Calculated properties

Crystal, Symmetry, System, Method, Remark, Highest optical phonon frequency at Γ [cm⁻¹]
SbAlF6, "R-3, no. 148", lattice parameters set to IrAlF6 values, HISS, without LO-TO splitting, 627